DFT results

Task: estimate the DFT (PBEsol) result for tetragonal Cd2SeS (P-4m2).
Answer: shear modulus (Hill average) 16.34 GPa, Young's modulus (Hill average) 44.73 GPa, energy of mixing from CdSe and CdS in the F-43m structure 5.782 meV/atom, Poisson's ratio (Hill average) 0.369, longitudinal speed of sound in a polycrystal 3.865 km/s and transverse speed of sound in a polycrystal 1.761 km/s